compound & space group & functional & formation energy [eV per atom] \\
\hline
ScPt2ZnGa2 & #164 & r2SCAN & -0.80 \\
YHPo & P-6m2 & r2SCAN & -1.11 \\
Lu3Ni6Si2 & #229 & r2SCAN & -0.69 \\
Cs3DyF6 & C2/m & r2SCAN & -3.58 \\
TiFeRuIr & F-43m & r2SCAN & -0.55 \\
Na4Zr3S8 & R-3m & r2SCAN & -1.67 \\
Tl3IF2 & #11 & r2SCAN+rVV10 & -1.50 \\
BaVAs2O8 & #14 & r2SCAN+U & -2.13 \\